Simulation summary

BaLa2YRu (No. 123) by r²SCAN → Ru quadrupolar coupling constant C_Q (absolute value) 66.5 MHz, highest-frequency Ru NQR line 19.9 MHz